{"compound": "Th diffusion along the coincidence interface of Ir(111) with Al-terminated α-Al2O3(0001)", "system": "matched at 3:1 surface cells, rotated by 30°, Al2O3 strained by -1.1% and -1.1%", "method": "r2SCAN", "remark": "this method missed its lab check; an idealized interface; the cell's two interfaces act on each other across the thin layer", "diffusion barrier of the Th_IrV_Ir pair along [-101] [eV]": 2.87, "diffusion barrier of the Th_IrV_Ir pair along [1-21] [eV]": 2.87}